Computed values

Calculations on V_{C}–V_{C} in 4H-carborundum (P6₃mc) (on a hexagonal C lattice site and a quasi-cubic C lattice site, respectively, total spin moment 0 μB in the +2 charge state and 1 μB in the +1 charge state) with DD-r²SCAN (remark: such values missed their lab check) yield a relaxation energy (charge +2, from the geometry of charge +1) of 0.54 eV, a Huang Rhys factor (charge +2, from the geometry of charge +1) of 12, an effective phonon energy (charge +2, along the +2/+1 configuration coordinate) of 41 meV, a relaxation energy (charge +1, from the geometry of charge +2) of 0.57 eV, a Huang Rhys factor (charge +1, from the geometry of charge +2) of 12 and an effective phonon energy (charge +1, along the +2/+1 configuration coordinate) of 44 meV.
With HISS, we obtain for Nᵢ in monoclinic hafnium(IV) oxide (P2₁/c) (net spin moment: 1 μB for charge 0, 0 μB for charge -1) (remark: such values missed their lab check) a relaxation energy (charge 0, from the geometry of charge -1) of 1.75 eV, a Huang Rhys factor (charge 0, from the geometry of charge -1) of 59, an effective phonon energy (charge 0, along the 0/-1 configuration coordinate) of 26 meV, a relaxation energy (charge -1, from the geometry of charge 0) of 1.88 eV, a Huang Rhys factor (charge -1, from the geometry of charge 0) of 46 and an effective phonon energy (charge -1, along the 0/-1 configuration coordinate) of 38 meV.
With hybrid DFT (HSE06), we obtain for Te_{O} in monoclinic zirconium(IV) oxide (on O bonded to 3 Zr at 2.09 Å on average, magnetization 0 μB per cell at charge 0 and 1 μB per cell at charge -1) (remark: from an extrapolated curve; such values missed their lab check) a relaxation energy (charge -1, from the geometry of charge 0) of 0.65 eV and a Huang Rhys factor (charge -1, from the geometry of charge 0) of 14.
With DD-r²SCAN, we obtain for Mn on Ga's site in InGaZnO4 (P2/m) (with its cations ordered, net spin 2 μB at charge +2 and 3 μB at charge +1) (remark: from an extrapolated curve; such values missed their lab check) a relaxation energy (charge +2, from the geometry of charge +1) of 1.03 eV and a Huang Rhys factor (charge +2, from the geometry of charge +1) of 25.
Calculations on Ptᵢ in beta-trisilicon tetranitride (net spin moment: 0 μB for charge 0, 1 μB for charge -1) with hybrid DFT (HSE06) (remark: one charge is never the lowest (negative U); such values missed their lab check) yield a relaxation energy (charge 0, from the geometry of charge -1) of 1.05 eV, a Huang Rhys factor (charge 0, from the geometry of charge -1) of 19, an effective phonon energy (charge 0, along the 0/-1 configuration coordinate) of 49 meV, a relaxation energy (charge -1, from the geometry of charge 0) of 1.09 eV, a Huang Rhys factor (charge -1, from the geometry of charge 0) of 20 and an effective phonon energy (charge -1, along the 0/-1 configuration coordinate) of 49 meV.
Calculations on Be_{Si} in alpha-quartz silicon(IV) oxide (net spin moment: 1 μB for charge -1, 0 μB for charge -2) with DD-r²SCAN (remark: such values missed their lab check) yield a relaxation energy (charge -1, from the geometry of charge -2) of 1.53 eV, a Huang Rhys factor (charge -1, from the geometry of charge -2) of 30, an effective phonon energy (charge -1, along the -1/-2 configuration coordinate) of 44 meV, a relaxation energy (charge -2, from the geometry of charge -1) of 1.90 eV, a Huang Rhys factor (charge -2, from the geometry of charge -1) of 27 and an effective phonon energy (charge -2, along the -1/-2 configuration coordinate) of 65 meV.
Calculations on Pt_{Ge} in diamond-cubic germanium (net spin moment: 1 μB for charge +1, 0 μB for charge 0) with DD-r²SCAN (remark: the spin is unsure; such values missed their lab check) yield a relaxation energy (charge +1, from the geometry of charge 0) of 0.08 eV, a Huang Rhys factor (charge +1, from the geometry of charge 0) of 15, an effective phonon energy (charge +1, along the +1/0 configuration coordinate) of 6 meV, a relaxation energy (charge 0, from the geometry of charge +1) of 0.09 eV, a Huang Rhys factor (charge 0, from the geometry of charge +1) of 9.4 and an effective phonon energy (charge 0, along the +1/0 configuration coordinate) of 10 meV.
With hybrid DFT (HSE06), we obtain for Pd_{Si} in diamond cubic elemental silicon (net spin moment: 1 μB for charge +1, 0 μB for charge 0) (remark: the spin is unsure; such values missed their lab check) a relaxation energy (charge +1, from the geometry of charge 0) of 0.16 eV, a Huang Rhys factor (charge +1, from the geometry of charge 0) of 13, an effective phonon energy (charge +1, along the +1/0 configuration coordinate) of 13 meV, a relaxation energy (charge 0, from the geometry of charge +1) of 0.20 eV, a Huang Rhys factor (charge 0, from the geometry of charge +1) of 11 and an effective phonon energy (charge 0, along the +1/0 configuration coordinate) of 18 meV.